Calculated properties

At the r²SCAN level, Ca2Rh2Sb (C2/c) shows an atomic volume of 21.9 A^3/atom.
At the r²SCAN+rVV10 level, La3Cu3As4 (I-43d) shows a crystallographic density Dx of 7.26 g/cm^3, an energy above the convex hull of competing phases of 95 meV per atom and an atomization energy per atom of 4.78 eV per atom.